gaseous AlMe2(OPh), name: dimethyl(phenoxo)aluminium by ωB97M-V without VV10//ωB97X-D3(BJ) (remark: not checked against measurements) => mean static electronic polarizability ⟨α⟩ 18.5 Å^3
amorphous mixed oxide of indium, gallium and zinc in the atomic proportions 1:3:6, Zn atom (neighbours O at 1.97, 2.00, 2.05, 2.08 and 2.15 Å; nearest metal Zn at 2.78 Å; 4.03 Å from the defect) at interstitial H (charge 0; as H on metal; nearest metals Zn at 1.7 Å, Zn at 1.7 Å, Zn at 2.6 Å, Zn at 3.3 Å and Ga at 3.4 Å) by HSE06 on r2SCAN geometries (remark: a learned potential made the glass; the structure isn't a minimum in HSE06; this form is never the stable one in HSE06) => s-channel spin population in the atom's projector augmented-wave sphere -0.005 electrons, p-orbital spin population in the atom's PAW sphere -0.003 electrons, nd↑ − nd↓ in the atom's PAW sphere 0.012 electrons
decomposition of the SiO adsorbate to O and Si adatoms on mixed Al/Rh-terminated RhAl(110) by RPBE//rev-vdW-DF2 => activation energy from the adsorbed reactant 0.81 eV, apparent activation barrier, referenced to the gas-phase reactant -1.38 eV
Sn monomer on bare AlN(10-10), unreacted with the surface by rev-vdW-DF2 (remark: the same calculation in r2SCAN+rVV10 missed its lab check; the program warned about an electronic state) => atomic binding energy to the surface, referenced to the atom in vacuum (positive if bound) 2.85 eV
metathesis reaction Ta(CH₃)₃Cl₂ + AlH₃ → TaH(CH₃)₂Cl₂ + AlH₂(CH₃) in the gas phase by transition-state theory with Eckart tunneling on ωB97M-V//ωB97X-D3(BJ) (remark: not checked against measurements; one step's saddle wasn't found in DFT; overstated, as the saddle lies below the reactants) => log10 k_HPL at 100 °C (k in cm³/molecule/s) -9.4, log10 k_HPL at 200 °C (k in cm³/molecule/s) -9.6, log10 k_HPL at 300 °C (k in cm³/molecule/s) -10.0, log10 k_HPL at 400 °C (k in cm³/molecule/s) -10.4
gas-phase dissociative ionization e⁻ + Ge(NHMe)4 → Ge(NHMe)3⁺ + NHMe + 2 e⁻ by r2SCAN-D4//ωB97X-D3(BJ) (remark: not checked against measurements) => reaction threshold energy from thermochemistry at 0 K 8.87 eV
α-aluminum oxide in R-3c, Hf substituting for Al, charge -1 by r2SCAN => mean Bader charge on 3 O atoms at 2.0 Å from the defect centre -1.58 e, mean Bader charge on 3 O atoms at 2.2 Å from the defect centre -1.62 e, Bader charge on a single Al atom at 2.7 Å from the defect centre 2.23 e, mean Bader charge on 4 Al atoms at 2.9 Å from the defect centre 2.51 e, mean Bader charge on 3 O atoms at 3.2 Å from the defect centre -1.68 e, Bader charge on a single Al atom at 3.2 Å from the defect centre 2.51 e
bare β-Si3N4(0001), surface N atom (bonded to H and 2 Si; donating an H bond to O; 0.3 Å below the adsorbate-free surface's top heavy atom) beside reacted acetylacetone (enol) (split into C5H7O2 (on N and Si) and H (on N)), coverage 0.67 per nm² by r2SCAN on r2SCAN+rVV10 geometries (remark: the surface is metastable, as it has a lower form; other products may be lower) => ground-state q_Bader(N) -2.01 e, Bader charge on N in the core-hole state, including the charge of the hole -1.58 e
Cl substitutionals on Si sites at the (131) TB in C54 TiSi₂, 2.74 solute atoms per nm², with a the shortest axis and c the longest by PBEsol + Landauer transport (remark: the same calculation in r2SCAN missed its lab check on pure metals' clean boundaries; may not be converged) => change in specific resistance relative to the clean grain boundary -0.060 fΩ m², specific resistance (resistance × area) 1.86 fΩ m², average electron reflection coefficient 53.6 %, Landauer conductance per unit area 0.2889 ×10¹⁵ S/m²
a free-standing (111) film of 5 cation layers cut from polar orthorhombic (Pca21) ZrO2, polar axis c, 1×2 cell, with 1 × (O²⁻ added on the positive face and O²⁻ taken off on the negative face) per 92 Å² cell by r2SCAN+rVV10 (remark: not checked against measurements) => mean bond distance from O to its 2 nearest-neighbor cations at the surface the polarization points toward 2.01 angstrom, average Bader charge of O_2c on the P+ surface -1.27 e, mean bond distance from O to its 3 nearest-neighbor cations at the surface the polarization points toward 2.16 angstrom, average Bader charge of O_3c on the P+ surface -1.34 e, mean bond distance from O to its 4 nearest-neighbor cations at the surface the polarization points toward 2.23 angstrom, average Bader charge of O_4c on the P+ surface -1.36 e
amorphous mixed oxide of indium, gallium and zinc in the atomic proportions 1:1:2, O atom (bonded to 3 In and 1 Zn; 3.01 Å from the defect) at an O vacancy (charge +2; the missing O was bonded to 1 Ga and 2 Zn; nearest metals Zn at 1.9 Å, Zn at 2.1 Å, Ga at 2.6 Å, Ga at 3.1 Å and Zn at 3.2 Å) by r2SCAN (remark: such values missed their lab check; a learned potential made the glass) => C_Q(¹⁷O) 3.52 MHz, quadrupolar asymmetry parameter ηQ 0.46
Ru(0001) surface with a 1/4 ML p(2×2) oxygen adlayer in hcp hollow sites, Ge atom (in Cl2Ge; bonded to 2 Cl, and to O and Ru of the surface) of reacted GeCl4 (split into Cl2Ge (on O and Ru) and 2 × Cl (on Ru)), coverage 0.99 per nm² by r2SCAN on r2SCAN+rVV10 geometries (remark: other products may be lower) => ground-state q_Bader(Ge) 1.34 e, Bader charge on Ge in the core-hole state, including the charge of the hole 1.32 e, adsorbate Bader electron gain in the core-hole state (overstates charge transfer) 0.91